First-principles data

According to ωB97X-D3(BJ), gaseous YF2⁻ (singlet, anion of: yttrium difluoride) has a Y-F distance (center to ligand) of 2.023 Å and a F-Y-F angle of 114 degrees.